Simulation summary

When the reaction of [Ga(H2O)6]³⁺ with C2H2N3⁻ in water to give [Ga(C2H3N3)(OH)(H2O)4]²⁺ and H2O (ligand, in any protonation state: 1,2,3-triazole) is calculated with ωB97M-V/SMD//B3LYP-D4 with no outer waters (remark: this method missed its lab check; the method's mean absolute error on like measurements is 8.1 log units), the log K for binding at 25 °C is 17.8 and the standard Gibbs free energy change for the reaction at 25 °C is -101.8 kJ mol⁻¹. When the aqueous equilibrium [Cd(H2O)7]²⁺ + HPO4²⁻ ⇌ [Cd(HPO4)(H2O)5] + 2 H2O (ligand, in any protonation state: phosphate) is calculated with ωB97M-V/C-PCM//B3LYP-D4 with no outer waters (remark: the same calculation in ωB97M-V/SMD missed its lab check), the log K for binding at 25 °C is 18.7. We ran r²SCAN-D4/SMD//B3LYP-D4 with 12 explicit outer waters on the conversion of aqueous [Zn(NO3)(H2O)5]⁺ and NO3⁻ into dissolved [Zn(NO3)2(H2O)4] plus H2O (ligand, in any protonation state: nitrate) (remark: the same calculation in ωB97M-V/SMD missed its lab check; the method's mean absolute error on like measurements is 1.9 log units) and found that its log K for binding at 25 °C is 2.2. We ran r²SCAN-D4/SMD//B3LYP-D4 with 12 explicit outer waters on aqueous complex formation ([Mn(H2O)6]^2+ + C4H4O6^2- = [Mn(C4H4O6)(H2O)3] + 3 H2O) (ligand, in any protonation state: L-tartrate) (remark: the same calculation in ωB97M-V/SMD missed its lab check; the method's mean absolute error on like measurements is 1.9 log units) and found that its log K for binding at 25 °C is 3.5.